Formula	Symmetry	Case	Functional	Remark	Substitution energy [eV]
NiAs-type AlAs	-	Hg-on-Al substitution, sublattice concentration 1/18	DFT-r2SCAN	-	1.98
Ag3In4Sn	P3m1	Pb substituting for Sn, 1 in 4	mBEEF	doubtful: it includes the strain energy of another functional's geometry	-0.04
Cu2CdSnTe4	I-42m	Hg substituting for Cd, 1 in 4	SCAN+rVV10	doubtful: it includes the strain energy of another functional's geometry	0.52
MnRhSb	F-43m	In substituting for Sb, 1 in 8	rVV10	doubtful: it includes the strain energy of another functional's geometry	0.86
AlYGeO5	Pbam	Sn-on-Al substitution, sublattice concentration 1/4	WC	doubtful: it includes the strain energy of another functional's geometry	6.81
tetragonal InKRb2F6	-	Ge-on-In substitution, sublattice concentration 1/4	r2SCAN+rVV10	-	2.55
Ca2In8Sn intermetallic	Cmmm	Ga-on-In substitution (site 3 of 3), sublattice concentration 1/24	DFT-HSE06	-	0.18
barium platinum oxide (Ba4PtO6)	R-3c	Nb-on-Pt substitution, sublattice concentration 1/4	r2SCAN+rVV10	-	-5.90